Calculated properties

HSE06 hybrid DFT run on beta-Ga2O3 (C2/m), Be-for-Ga substitution next to a F-for-O substitution, charge +1, spin 1/2, on the Ga site with 4 O at a mean 1.84 Å and the O site with 3 Ga at a mean 1.91 Å, about C1 symmetry, nucleus: O with 1 Be at 1.74 Å and 2 Ga at 1.93 to 2.13 Å, with the most spin finished: principal ¹⁷O hyperfine value (smallest in size) = 49.1 MHz, principal ¹⁷O hyperfine value (middle in size) = 50.9 MHz, principal ¹⁷O hyperfine value (largest in size) = -301 MHz, core-polarization part of the isotropic ¹⁷O hyperfine coupling = 100 MHz
HSE06 hybrid DFT run on monoclinic ZrO2 (P21/c), Hf-for-Zr substitution next to a Ta-for-Zr substitution, charge 0, spin 1/2, about C1 symmetry, nucleus: O with 1 Ta at 2.12 Å, 1 Hf at 2.16 Å and 2 Zr at 2.26 to 2.28 Å, 2.12 Å from the atom with the most spin finished: principal ¹⁷O hyperfine value (smallest in size) = 3.75 MHz, principal ¹⁷O hyperfine value (middle in size) = -4.17 MHz, principal ¹⁷O hyperfine value (largest in size) = 5.01 MHz, core-polarization part of the isotropic ¹⁷O hyperfine coupling = 0.74 MHz
HSE06 hybrid DFT run on monoclinic HfO2, N-for-O substitution next to a Ta-for-Hf substitution, charge -1, spin 1/2, on the O site with 4 Hf at a mean 2.20 Å, about C1 symmetry, nucleus: O with 2 Hf at 2.03 to 2.12 Å and 1 Ta at 2.09 Å, 2.09 Å from the atom with the most spin finished: principal ¹⁷O hyperfine value (smallest in size) = 0.24 MHz, principal ¹⁷O hyperfine value (middle in size) = 6.40 MHz, principal ¹⁷O hyperfine value (largest in size) = 6.89 MHz, core-polarization part of the isotropic ¹⁷O hyperfine coupling = 0.13 MHz